First-principles data

Calculations on the (120) facet of Zr5Ge4 (space group Pnma, orthorhombic) with r²SCAN yield a specific surface energy of 1.8 J/m^2.
Calculations on ScHf5N4 (space group C2/m) with r²SCAN+rVV10 yield an equilibrium crystal shape (ECS) elongation of 1, a flatness of the minimum-surface-energy crystal shape of 1.03, a largest {hkl} Wulff area fraction of 55 %, an area-weighted mean surface energy from the Wulff construction of 2.065 J/m^2, a formation energy of a 5 nm nanoparticle of -1.406 eV per atom and a sphericity of the Wulff shape of 0.86.
Calculations on HfPdF6 (space group R-3, rhombohedral) with r²SCAN+rVV10 yield a maximum local magnetic moment of 1.46 μ_B, a magnetic polarization J of 0.00 T and a magnetic energy difference ΔE = E_other − EFM (lowest-energy other order) of -5 meV per magnetic atom.
With r²SCAN, we obtain for ZnIrZr (space group Cmcm, orthorhombic) a B0 of 172 GPa.
With r²SCAN, we obtain for MgGeTeO6 (space group P-31c, trigonal) an E_f of -1.8 eV per atom.
With r²SCAN, we obtain for the (10-15) surface of ZrMoN2 (space group P63/mmc) an E_vac − EF of 3.7 eV.
With r²SCAN+rVV10, we obtain for Al2SiS (space group I-42d, tetragonal) a volume per atom of 22 Å³ per atom.
With r²SCAN+rVV10, we obtain for the (103) surface of anti-ThCr2Si2-type Ce2BiO2 (space group I4/mmm) a specific surface energy of 0.9 J/m^2.
Calculations on the (10-12) facet of InSc2Te (space group P63/mmc, hexagonal) with r²SCAN+rVV10 yield a specific surface energy of 0.9 J/m^2.
With HSE06, we obtain for Sr6ZrO8 (space group Fm-3m) a volume per atom of 17 Å³ per atom.
Calculations on C16 NiZr2 (space group I4/mcm, tetragonal) (compare: mixture) with LDA against the same mixture relaxed again yield a formation energy with respect to competing phases (LDA) of -37 meV/atom.
With r²SCAN+rVV10, we obtain for Ti6N5 (space group C2/m) a volume per atom of 10 Å³ per atom.
With r²SCAN, we obtain for the (210) facet of ordered CuBSe0.5S1.5 (space group C2, monoclinic) a specific surface energy of 0.4 J/m^2.
With the free ion's multiplets, we obtain for Nd2S3 (dineodymium trisulfide) (space group Pnma, orthorhombic) a μ_eff (free f ion, 300 K) of 3.7 μ_B.
Calculations on Mn2LaB6 (space group Immm, orthorhombic) with r²SCAN yield a maximum local magnetic moment of 2.22 μ_B, a magnetic polarization J of 0.00 T, an abs(P(EF)) of 0.00 % and a magnetic energy difference ΔE = E_other − EFM (lowest-energy other order) of -130 meV per magnetic atom.
Calculations on Pt3Ba4O9 (space group P1, triclinic) with r²SCAN+rVV10 yield a volume per atom of 16 Å³ per atom.